Calculated properties

4H-SiC in P6<sub>3</sub>mc, W dopant on a C site (W<sub>C</sub>), 4H, h-site C, charge +3, 1 unpaired electron, W relaxed away from the site like an interstitial beside a vacancy, without free-carrier scattering, averaged over crystal directions | r²SCAN + T-matrix and Boltzmann transport (remark: this method missed its lab check on dopants that give free carriers; the defect's scattering is probably a little low; leaves out scattering by the defect's spin or reorientation; rough, as it's largely extrapolated to long waves) | κ<sub>L</sub> at 300 K with 1 × 10²¹ defects/cm³: 25.8 W/m·K
ZnInGaO<sub>4</sub> in R3m, vanadium dopant on a Ga site, ordered model, q = +2, n<sub>def</sub> = 1×10²⁰ cm⁻³, without phonon-carrier scattering | r²SCAN + T-matrix and Boltzmann transport (remark: this method missed its lab check on dopants that give free carriers; the defect's scattering is probably a little low; the real, disordered material conducts heat much less well) | phonon thermal conductivity parallel to the c-axis at T = 300 K: 16.4 W/m·K